Calculated properties

Formula; System; Theory; Remark; Transition level above valence band of In0.5Ga0.5As (+1/0) [eV]
oxygen vacancy (V_O) in the vicinity of the Al2O3/In0.5Ga0.5As(110) interface; 0.3 Å inside the amorphous Al2O3 layer, measured from interface 1 with the upper (110) face of In0.5Ga0.5As; DFT-HSE06; "one site in one model; one charge is only metastable; includes a wider rearrangement of the stack; the carrier is trapped on other atoms nearby; this method missed its lab check"; -0.07